PBEsol predicts that Zr8Ni3Ge (space group P422) has a DOS near E_F (about ±0.4 eV) of 1.200 states/eV per atom, a Voigt–Reuss–Hill shear modulus of 19.29 GPa, a Hill-averaged Young's modulus of 55.09 GPa, an elastic modulus C11 of 177.1 GPa, an elastic modulus C12 of 113.1 GPa and an elastic modulus C13 of 106.4 GPa.
MS-B86bl gives MgHfAsP (space group P2/m) a DOS near E_F (about ±0.4 eV) of 0.167 states/eV per atom and an enthalpy of mixing ΔH_mix from the R-3m end members MgHfAs2 and MgHfP2 of 10.74 meV per atom.
r2SCAN+D3(BJ) gives LiIrO2 (space group R-3m) a hole effective mass (harmonic mean over directions) of 2.348 m_0.
r2SCAN+D3(BJ)+SOC gives VReS3Se (space group P3m1) (remark: doubtful: a missing or small moment may come from starting with too little spin, or none) a DOS near E_F (about ±0.2 eV) of 0.852 states/eV per atom.
r2SCAN gives BaAuSi (space group P63/mmc) an E_f of -0.7 eV per atom.
SG4 gives Zr2AgZn6 (space group P6/mmm) an E_f of -0.2 eV per atom.
PET-OMat-S+D3(BJ) (machine-learned potential) predicts that Hf3S5Te (space group R3) has an elastic modulus C44 of 12.32 GPa, a highest Gamma-point phonon wavenumber of the calculated cell of 314.7 cm⁻¹ and a Hill-averaged Poisson ratio of 0.200.
LAK gives Ti2S (space group P63/mmc) a DOS near E_F (about ±0.2 eV) of 0.709 states/eV per atom.
HSE12s gives Zr2CrAu (space group Fm-3m) (in the unit cell of Zr2MoAu) a DOS near E_F (about ±0.2 eV) of 0.660 states/eV per atom, a spin polarization near E_F of -17.33 % and a maximum local spin moment of 4.130 μB.
PBEsol gives MgCd2ZnS4 (space group P-42m) a CBM effective mass of 0.17 m_0.
PET-OMat-S (machine-learned potential) predicts that tetragonal YSi2 has a lowest optical phonon frequency at Γ (imaginary shown as negative) of 95.70 cm⁻¹.
LMBJ predicts that NaYSSe (space group R3m) has a CBM effective mass of 0.65 m_0.
HSEsol gives PtNi5 (space group P4/mmm) (in the unit cell of CoNi5) (remark: doubtful: the cell isn't fully relaxed) a calculated bandgap of 0.0 eV.
r2SCAN+D3(BJ) predicts that La3InS6 (space group R3) has a CBM effective mass of 0.98 m_0.
rSCAN predicts that CsLiHgSe2 (space group I-4m2) has a V/N of 29 A^3/atom.
r2SCAN gives Ti2Ge5C7 (space group R3m) ((0001) biaxial strain, ε = -1.2%) a unit-cell parameter a of 3.221 Å, a c-axis lattice parameter of 56.45 Å, a density ρ of 5.332 g/cm3, a mean nearest-neighbor separation of 1.976 Å, a minimum first-shell distance around C of 1.963 Å and a first-shell C bond distance (max.) of 2.069 Å.
r2SCAN gives Ag2Al2SSe3 (space group C2) a CBM effective mass of 0.19 m_0.
PBEsol+DMFT predicts that Co3Pd (space group Immm) has a calculated bandgap of 0.0 eV.
PBEsol predicts that Ag7TaO6 (space group R3) has a CBM effective mass of 0.47 m_0.
r2SCAN predicts that Mg2Cd2Zn2Te5Se (space group C2) has a density ρ of 4.967 g/cm3, a mean nearest-neighbor separation of 2.667 Å, a unit-cell parameter a of 6.286 Å, a b of 18.98 Å, a c-axis lattice parameter of 6.284 Å and a conventional unit cell angle β of 90.14 deg.
PET-OMAD-S (machine-learned potential) predicts that B4PAsSb2 (space group Amm2) has a bulk elastic modulus of 121 GPa.
r2SCAN gives ScVO4 (space group P2/c) a hole effective mass (harmonic mean over directions) of 1.439 m_0.
PBEsol predicts that WMoRu2 (space group P4/mmm) has an elastic modulus C13 of 261.1 GPa, an elastic modulus C33 of 439.6 GPa, an elastic modulus C44 of 162.0 GPa, a Drude ħω_p (rms average over x, y and z) of 8.708 eV, an intraband plasma frequency ω_p (E ∥ ab) of 9.143 eV and an unscreened plasma frequency along c of 7.766 eV.
LDA gives ZrIrAuAl (space group F-43m) an E_f of -0.7 eV per atom.